Computed values

| compound | space group | system | theory | remark | result |
|---|---|---|---|---|---|
| GdScSi | I4/mmm | - | PBEsol | - | formation energy -0.70 eV/atom |
| CdZnS₂ | No. 122 | - | PBEsol | - | formation energy -0.71 eV/atom |
| MnCoGe (11-20) surface | No. 194 | film 4.0 angstroms in thickness | PET-OMat-S (machine-learned potential) | - | surface energy 1.49 J/m2 |
| Ti₃Rh₂Pd | No. 123 | - | r²SCAN | - | calculated band gap 0.00 eV |
| Ta₅Mo₃ (110) surface | No. 123 | film 11.4 angstroms in thickness | PBEsol | - | surface energy 2.84 J/m2 |
| CdI2-type NiO₂ | - | phosphorus-for-oxygen substitution, 1 of 18 replaced | HSE06+D3(BJ) | - | calculated widest gap near the Fermi level 0.572 eV; calculated gap between filled and empty levels 0.000 eV; net spin moment of the cell 1 μB; largest spin moment on one atom 0.628 μB |
| NaMgCuF6 | P312 | (11-20) surface, 10.3 Å film | HSE06 | doubtful: the run may have ended in a false, metastable or unconverged electronic or spin state | ionization potential 9.74 eV |
| Mg₃CdZn₄S₈ | No. 156 | neutral magnesium vacancy (site 2 of 3), periodic cell with 64 atoms | PBEsol | doubtful: the cell isn't fully relaxed | net spin moment of the cell 0.670 μB; largest spin moment on one atom 0.197 μB |
| LaCrF6 | Fm-3m | neutral Cu interstitial, 32-atom cell | PBEsol+DMFT | - | largest lasting moment of a d shell in the paramagnet 2.928 μB; largest instantaneous moment of a d shell 3.007 μB |
| Zr₄AuIn₃ (110) surface | No. 123 | film 11.0 angstroms in thickness | r²SCAN | - | calculated band gap 0.00 eV |
| Sc₂RuCo (110) surface | No. 123 | film 4.4 angstroms in thickness | HISS | doubtful: the cells may be in different spin or electronic states, so their differences needn't come from the stated change | magnetic moment 0.50 μB/atom |
| Rh₃Sn₄ (100) surface | No. 12 | film 12.5 angstroms in thickness | r²SCAN | - | mean distance to the nearest neighbour 2.635 Å; distance between the film's outermost nuclei 11.28 Å; shortest distance between two atoms 2.581 Å |
| FeRh₄AuGa₂ | No. 123 | neutral gold vacancy, 32-atom simulation cell, with respect to the elemental phases | optB88-vdW | doubtful: it includes the strain energy of another functional's geometry | formation energy 0.65 eV |
| Ge₃Se₄ (010) surface | No. 12 | film 9.3 angstroms in thickness | PBEsol | - | density of states within about 0.2 eV of the Fermi level 0.303 states/eV per atom |
| TiRh₄Al₅ (110) surface | No. 123 | film 8.3 angstroms in thickness | HSE06 | doubtful: it includes the strain energy of another functional's geometry | surface energy 2.04 J/m2 |
| Al₂NP (010) surface | No. 8 | film 3.5 angstroms in thickness | HISS | - | calculated smallest direct gap 4.181 eV |
| Pd2NiAu | P4/mmm | (110) surface, 7.9 Å film | GAM | - | work function 4.88 eV |
| ScCuSSe (100) surface | No. 12 | film 6.2 angstroms in thickness | HISS | - | calculated smallest direct gap 2.140 eV |
| La₃Te₂S | No. 164 | neutral sulfur vacancy, 24-atom simulation cell, with respect to the elemental phases | vdW-DF-C09 | doubtful: it includes the strain energy of another functional's geometry | formation energy 5.49 eV |
| Co₅Ni₃B₄ | No. 38 | - | MACE-MPA-0 (machine-learned potential) | - | bulk modulus 245 GPa |
| KNa₂CrO₄ (100) surface | No. 121 | film 11.5 angstroms in thickness | HSE06 | - | calculated band gap 2.05 eV |
| SrSiO3 | R-3m | - | r²SCAN | - | electron effective mass 0.45 m_e |
| Heusler TiPd2Al | Fm-3m | Mo substituting for Ti, 1 in 8 | LDA | - | density of states within about 0.4 eV of the Fermi level 0.792 states/eV per atom |
| La₃In₂Ge | - | slab cut parallel to the (10-10) plane, with a thickness of about 9 Å, orientation given in the ordered crystal's own axes | HSE06 | - | calculated band gap 0.00 eV |